Calculated properties

At the DFT (LDA) level, hexagonal BN in P6₃/mmc (initialized in the NiAs-type phase) (remark: doubtful: it includes the strain energy of another functional's geometry) shows a relative total energy (Fmm2 phase taken as zero) of 1675 meV/atom.

According to DFT-PBE, monoclinic hafnium tantalum carbide (HfTaC₂) in C2/m (C2/m ordered phase) has an enthalpy of formation of -0.84 eV atom⁻¹.